{"compound": "Cl6Cs2Mn", "space_group": "Fm-3m", "method": "r2SCAN+U+rVV10", "maximum local magnetic moment [μB]": 3.17, "magnetic polarization J [T]": 0.00, "energy by which FM order is favored over the best competing order [meV per magnetic atom]": -2}
{"compound": "NaNbO8V2", "space_group": "P21/m", "method": "r2SCAN+rVV10", "average volume per atom [Å³/atom]": 12.9}
{"compound": "AgMnO8S2", "space_group": "C2/m", "method": "r2SCAN+U", "calculated density [g/cm^3]": 3.83, "DOS(EF) [per eV per atom]": 0.05}
{"compound": "AlGeO6Sb", "space_group": "P312", "method": "r²SCAN", "calculated density [g/cm^3]": 5.95, "cohesive energy [eV atom⁻¹]": 5.03}